Computed values

* Ga6InP4Sb3 in #8, uniaxial [010] strain of +1.5%: PBEsol strain-induced change in total energy 1.527 meV/atom, uniaxial stress (+ tensile, − compressive) 1.419 GPa